Computed values

When Ge3Si5 (R3m) (+1.6% uniaxial strain along [0001], other dimensions held) is calculated with HSE06, the mean nearest-neighbor separation is 2.397 Å, the shortest center-to-vertex distance in the Si coordination polyhedron is 2.379 Å and the longest Si–neighbour distance in the first coordination sphere is 2.436 Å.
When Au2CaMg (P4/mmm, No. 123) (+2.4% shear strain between [100] and [001]) is calculated with r²SCAN, the mean nearest-neighbor separation is 2.906 Å, the shortest center-to-vertex distance in the Au coordination polyhedron is 2.840 Å and the longest Au–neighbour distance in the first coordination sphere is 3.470 Å.
When HfIr2TiY (I-4m2, No. 119) (on the lattice of YTiNbIr2) is calculated with r²SCAN, the mean nearest-neighbor separation is 2.685 Å and the mean distance between the hafnium site and the 4 closest atoms is 2.577 Å.
We ran r²SCAN on Cu5Si (P-62m, No. 189) (-3% uniaxial strain along [11-20], other dimensions held) and found that its mean nearest-neighbor separation is 2.459 Å, its shortest center-to-vertex distance in the Cu coordination polyhedron is 2.441 Å and its longest Cu–neighbour distance in the first coordination sphere is 2.560 Å.